Computed values

free-standing (001) slab of tetragonal (P42/nmc) HfO2 with 8 cation layers, indices defined for lattice constants 3.6, 3.6, 5.2 Å, nothing adsorbed | r²SCAN+rVV10 (remark: not checked against measurements) | interlayer spacing between cation layers 1 and 2 (numbered from the surface, averaged over both faces) 2.631 angstrom | interlayer spacing between cation layers 2 and 3 (numbered from the surface, averaged over both faces) 2.600 angstrom | interlayer spacing between cation layers 3 and 4 (numbered from the surface, averaged over both faces) 2.590 angstrom | interlayer spacing between cation layers 4 and 5 (numbered from the surface, averaged over both faces) 2.587 angstrom